Calculated properties

- Zr2NbRh(110) surface (space group P4/mmm, No. 123), film thickness 9.3 Å: r2SCAN meta-GGA work function φ 3.97 eV
- NaSrBi, (10-10)-oriented film, approximately 7 Å thick, indexed in the unit cell of the ordered structure: r2SCAN meta-GGA theoretical electronic band gap 0.41 eV
- AuInBi (space group C2/m), Sn substituting for Bi, 1 in 8: r2SCAN meta-GGA unit-cell edge length a 7.914 Å, b-axis lattice constant 4.570 Å, c 9.122 Å, mean dopant–neighbour distance over the 3 closest atoms 2.874 Å, volume change per atom -0.556 %
- BaMgBiH (space group P3m1, No. 156), neutral V_Bi, 32-atom cell, chemical potentials of the pure elements: HSE06 hybrid DFT (remark: doubtful: it includes the strain energy of another functional's geometry) formation energy E_f 3.11 eV
- PtCu3(311) surface (space group Pm-3m, No. 221), film thickness 5.5 Å: GGA-PBEsol surface energy γ 2.10 J/m²
- Y2Pt6Al, (001)-oriented film, slab thickness of about 12 Å, indexed in the ordered cell, Pt atoms nearest the surface replaced with Cu: r2SCAN meta-GGA work function φ 4.16 eV
- MoIr2Co (space group Amm2, No. 38), Pt_Ir (site 2 of 3), 1 in every 16 substituted: r2SCAN meta-GGA unit-cell edge length a 4.313 Å, b-axis lattice constant 5.438 Å, c 9.348 Å, mean dopant–neighbour distance over the 12 closest atoms 2.702 Å, volume change per atom 0.272 %
- Mn2CuAs2O8 (space group P-1, No. 2): HSE06 hybrid DFT total magnetic moment per atom 0.85 Bohr magnetons per atom
- LiNbIrAl(110) surface (space group F-43m, No. 216), film thickness 10.8 Å: vdW-DF3-opt2 (remark: doubtful: it includes the strain energy of another functional's geometry) surface energy γ 2.38 J/m²
- Pd7In3 (space group C2/m, No. 12), neutral V_Pd (site 2 of 4), supercell of 30 atoms: r2SCAN meta-GGA mean outward relaxation of the nearest neighbours around the defect -0.039 Å, greatest distance moved by any host atom 0.179 Å
- In2Al3As4Sb (space group Imm2): GGA-PBEsol hole effective mass (harmonic mean over directions) 0.128 m_e
- ordered Mg0.8Zn0.2Rh (space group P4/mmm, No. 123), neutral V_Zn, supercell of 40 atoms: rMS-RPBEl density of electronic states g(E) within roughly 0.4 eV on either side of the Fermi level 0.815 states/eV per atom
- SrAu2SiSe4 (space group I222, No. 23): r2SCAN meta-GGA unit-cell edge length a 6.579 Å, b-axis lattice constant 7.744 Å, c 8.438 Å
- In2AlPAs2(10-10) surface (space group P-3m1, No. 164), film thickness 10.0 Å: HSE06 hybrid DFT (remark: doubtful: it includes the strain energy of another functional's geometry) surface energy γ 0.48 J/m²
- W3B2 (space group P4/mbm): r2SCAN meta-GGA density of electronic states g(E) within roughly 0.4 eV on either side of the Fermi level 0.410 states/eV per atom
- KCuH2(110) surface (space group C2/m, No. 12), film thickness 12.5 Å: HSE06 hybrid DFT (remark: doubtful: it includes the strain energy of another functional's geometry) surface energy γ 0.35 J/m²
- Cu3NiTe2Se2 (space group Cmm2, No. 35): GGA-PBEsol polycrystalline longitudinal sound velocity 2.696 km/s, aggregate shear-wave velocity V_S 1.406 km/s, Debye temperature Θ_D from the average sound velocity 170.7 K
- HfNb3O6 (space group R-3, No. 148), As_O (3-fold site), 1 in every 24 substituted: HSE06 hybrid DFT unit-cell edge length a 8.203 Å, c 14.59 Å, mean dopant–neighbour distance over the 3 closest atoms 2.511 Å, volume change per atom 2.258 %
- AgInSn2(110) surface (space group P4/mmm, No. 123), film thickness 4.7 Å: MACE-MPA-0 (machine-learned potential) surface energy γ 0.41 J/m²
- Nb2Mo3(10-11) surface (space group R-3m, No. 166), film thickness 11.2 Å: r2SCAN+rVV10 work function φ 3.48 eV
- Ir (space group I4/mmm, No. 139): TM density of electronic states g(E) within roughly 0.4 eV on either side of the Fermi level 0.967 states/eV per atom
- RuCo2Ag(11-20) surface (space group P3m1, No. 156), film thickness 5.3 Å: r2SCAN meta-GGA density of electronic states g(E) within roughly 0.2 eV on either side of the Fermi level 0.821 states/eV per atom, near-E_F spin polarization -41.34 %, highest spin moment of any atom 2.142 μ_B
- LiTl2GaF6(11-20) surface (space group P-3m1, No. 164), film thickness 5.9 Å: DFT-LDA (remark: doubtful: it includes the strain energy of another functional's geometry) surface energy γ 0.19 J/m²
- Gd2ZrO5 (space group Cmcm): rigid-ion Morse (force field) B_0 118 GPa